[r2SCAN] GaSb (space group F-43m), perfect 60° dislocation, Burgers vector 1/2⟨110⟩, line along ⟨110⟩, glide plane (111), core structure: Ga core: glide set, with a 5/7 ring and a single period; Sb core: glide set, with a 5/7 ring and its core atoms paired along the line, dipole array with cores 21 Å apart (remark: not checked against measurements): shortest Ga–Sb bond in the Ga dislocation core = 2.58 Å, max. Ga-Sb bond length, Ga core = 2.84 Å, Ga–Ga bond distance in the Ga core = 2.43 Å